First-principles data

Formula  Case  Method  Remark  Isotropic hyperfine parameter A$_{iso}$ of ¹⁴N [MHz]  Nitrogen-14 anisotropic hyperfine parameter (A∥ − a)/2 [MHz]
wurtzite aluminium nitride  $\mathrm{Ga_{Al}}$-$\mathrm{H_{i}}$, charge 0, spin 1/2, about Cs symmetry, nucleus: N with 4 Al at 1.88 to 1.93 Å and 1 H at 2.11 Å, 2.11 Å from the atom with the most spin  r²SCAN on HSE06 geometries  this charge is never the stable one; in a test radical the isotropic part was over 25% off the all-electron value  14.5  3.74